formula, space group, method, result, observed
K2Pa2NpSe6, C2/m, r2SCAN+rVV10, electron mass (along b) 0.94 m_e; electron mass (at 5° from [10−1]) 1.3 m_e; electron mass (along [101]) 1.9 m_e, -
C11H16N2O2S, P-1, r2SCAN+rVV10, electron mass (at 9° from b) 1.9 m_e; electron mass (at 6° from c) 8.7 m_e, -
CmSeCl, Pnma, r2SCAN meta-GGA, electron mass (along a) 0.73 m_e; electron mass (along b) 0.76 m_e; electron mass (along c) 1.0 m_e, -
Na3Nd2ErTe6, C2/m, r2SCAN+rVV10, electron mass (along a) 0.40 m_e; electron mass (along b) 0.40 m_e; electron mass (normal to the ab plane) 0.59 m_e, -
ScCrI6, P-31m, r2SCAN+U+rVV10, electron mass (in the ab plane) 9.7 m_e; electron mass (along c) 7.8 m_e, -
Ag5BiS4, Pmmn, r2SCAN meta-GGA, electron mass (along b) 0.17 m_e; electron mass (along c) 0.24 m_e; electron mass (along a) 0.63 m_e, -
RaCuP2O7, P-1, r2SCAN meta-GGA, electron mass (along a) 9.1 m_e, -
potassium trifluorocuprate(II) (KCuF3), P4/mbm, r2SCAN meta-GGA, electron mass (in the ab plane) 8.9 m_e; electron mass (along c) 1.4 m_e, -
C26H16N4O4, P-1, r2SCAN+rVV10, electron mass (along a) 1.0 m_e; electron mass (at 7° from b) 13 m_e; electron mass (at 6° from the normal to the ab plane) 50 m_e, -
RbAuPuSe3, Cmcm, r2SCAN+rVV10, electron mass (along a) 3.3 m_e; electron mass (along c) 30 m_e, -
C10H16N6O4S, P-1, r2SCAN+rVV10, electron mass (at 16° from [1−10]) 8.6 m_e; electron mass (at 14° from [110]) 16 m_e; electron mass (at 4° from c) 44 m_e, -
MgInVO4, P4_122, r2SCAN+U, electron mass (in the ab plane) 0.50 m_e; electron mass (along c) 0.47 m_e, -
tetragonal Ca3Mn2O7, -, r2SCAN+U, electron mass (in the ab plane) 0.28 m_e, -
RbGa(SeO4)2, P-3, r2SCAN meta-GGA, electron mass (in the ab plane) 0.54 m_e; electron mass (along c) 0.78 m_e, -
Tl5BiF8, R-3m, r2SCAN meta-GGA, electron mass (in the ab plane) 1.2 m_e; electron mass (along c) 1.3 m_e, -
RbAgCuF6, C2, r2SCAN meta-GGA, electron mass (along a) 3.1 m_e, -
silicon(IV) oxide (SiO2), Imma, r2SCAN meta-GGA, electron mass (along a) 0.61 m_e; electron mass (along b) 0.65 m_e; electron mass (along c) 0.65 m_e, "SiO2 (amorphous): electron mass = 0.5 m_e (film, tunnelling effective mass, thermally grown thin oxide, Fowler-Nordheim tunnelling)"
K2NaLaF6, P2_1/c, r2SCAN meta-GGA, electron mass (at 6° from c) 0.58 m_e; electron mass (along b) 0.59 m_e; electron mass (at 6° from the normal to the bc plane) 0.60 m_e, -
Sr6Cr2RuO12, P-1, r2SCAN+U, electron mass (along [10−1]) 1.4 m_e; electron mass (at 25° from [101]) 21 m_e, -
TiGeMoO6, P-31c, r2SCAN+U, electron mass (in the ab plane) 4.6 m_e; electron mass (along c) 2.2 m_e, -
Tb3InS6, Pnnm, r2SCAN meta-GGA, electron mass (along c) 0.32 m_e; electron mass (along a) 0.60 m_e; electron mass (along b) 1.5 m_e, -
C4H3BrClN3, P21/c, r2SCAN+rVV10, electron mass (at 5° from the normal to the bc plane) 1.4 m_e; electron mass (along b) 20 m_e; electron mass (at 5° from c) 25 m_e, -
FrGeF5, Imma, r2SCAN meta-GGA, electron mass (along a) 0.47 m_e; electron mass (along c) 0.66 m_e; electron mass (along b) 0.66 m_e, -
Mn2UNpO8, Cmmm, r2SCAN+U, electron mass (along c) 1.7 m_e; electron mass (along a) 4.8 m_e; electron mass (along b) 4.9 m_e, -